Computed values

According to AM05, BaPdCuGa [R3m] (+3% biaxial strain in the (0001) plane) has a density of electronic states g(E) within roughly 0.2 eV on either side of the Fermi level of 0.592 states/eV per atom, a mean magnitude of the group velocity on the Fermi surface of 5.025 10⁵ m/s, a strain-induced change in total energy of 19.99 meV atom⁻¹ and an average in-plane stress (tensile positive) of 4.577 GPa. According to PBEsol, Sc3ZrN4 [Cmmm] (on the lattice of Sc3TiN4) has a density of electronic states g(E) within roughly 0.2 eV on either side of the Fermi level of 0.136 states/eV per atom. At the r2SCAN+SOC level, tetragonal BaCaMg [I4mm] (lattice parameters set to BaCaZn values) shows a density of electronic states g(E) within roughly 0.2 eV on either side of the Fermi level of 1.053 states/eV per atom and a mean magnitude of the group velocity on the Fermi surface of 3.363 10⁵ m/s. At the PBEsol level, tetragonal CsF2 [I4/mmm] ([110], [001] shear strain component = +5.4%) shows a density of electronic states g(E) within roughly 0.2 eV on either side of the Fermi level of 0.461 states/eV per atom, a mean magnitude of the group velocity on the Fermi surface of 4.969 10⁵ m/s, a strain-induced change in total energy of 1.860 meV atom⁻¹ and a shear stress component of 0.538 GPa.